Simulation summary

Within DFT-LDA, CrB (chromium monoboride) (space group Cmcm, #63) is found to have a density of states N(E) averaged over approximately EF ± 0.4 eV of 0.705 states/eV per atom.
Within r²SCAN, BaPtGaSn2 (space group I4mm, #107) is found to have a density of states N(E) averaged over approximately EF ± 0.4 eV of 0.358 states/eV per atom.